{"compound": "L12 TaIr3", "space_group": "Pm-3m, #221", "system": "Cd replacing Ta (Cd_Ta), substitution level 1/8", "method": "rMS-RPBEl", "remark": "doubtful: it includes the strain energy of another functional's geometry", "ΔE_sub [eV]": 3.85}